Calculations on ThOSe(001) with a TlBiS$_{2}$(01$\bar{1}$2) overlayer with r2SCAN+rVV10 yield an interface separation energy of 0.75 J/m², a d$_{min}$ (film–substrate) of 2.91 Å and an interfacial dipole of -0.31 eV.
Calculations on P-3m1 SnSe2(0001) on R-3m RbNdS2(10-14) with r2SCAN+rVV10 yield an interface separation energy of 0.29 J/m², a d$_{min}$ (film–substrate) of 3.41 Å and an interfacial dipole of 0.61 eV.
With r2SCAN+rVV10 with HSE06 band edges, we obtain for the BeTe(110)/InP(110) interface (remark: this method missed its lab check) a conduction band offset of the film with respect to the substrate of 1.03 eV.
Calculations on R3m InSe(0001) on Pmc21 ScAlN2(010) [wurtzite (10-10)] with r2SCAN+rVV10 with HSE06 band edges yield a valence band offset of the film with respect to the substrate of -0.48 eV and a conduction band offset of the film with respect to the substrate of -3.57 eV.
Calculations on Au(001) on Ti-ended Ti3SiC2(0001) (312 MAX structure) with r2SCAN+rVV10 yield a work of interfacial separation per unit area of 4.25 J/m², a work of adhesion (lesser of the work of separation and twice the metal surface energy) of 2.79 J/m², a wetting angle of 0 degrees and an interlayer distance at the interface of 2.09 Å.
With r2SCAN+rVV10 with HSE06 band edges, we obtain for the Ca$_{3}$GeO(110)/Ag$_{2}$GeS$_{3}$(010) interface a valence band offset of the film with respect to the substrate of 1.12 eV and a conduction band offset of the film with respect to the substrate of 0.11 eV.
With r2SCAN+rVV10 with HSE06 band edges, we obtain for P-4m2 AlInP2(100) [zincblende (110)] on P-3m1 CaMg2Bi2(0001) a valence band offset of the film with respect to the substrate of -1.37 eV and a conduction band offset of the film with respect to the substrate of 0.24 eV.
Calculations on Im-3m Li(110) on P63mc AlN(10-10) with r2SCAN+rVV10 with HSE06 band edges (remark: this method failed a lab check: a barrier's change between two metals on one substrate) yield an electron injection barrier of 2.57 eV and a hole injection barrier of 3.08 eV.
Calculations on the CrB/SiGe(100) contact with r2SCAN yield an interfacial energy σ of 1.84 J/m².
With r2SCAN, we obtain for Nb on CdS(000-1) an interfacial energy σ of -0.49 J/m².
With r2SCAN+rVV10, we obtain for CuAu$_{3}$(100) with a MnPt(001) overlayer an interface separation energy of 3.96 J/m², a d$_{min}$ (film–substrate) of 2.69 Å and a contact potential difference Φ(film) − Φ(substrate) of -0.50 eV.
With r2SCAN, we obtain for TaB on BAs(001) an interfacial energy σ of 2.62 J/m².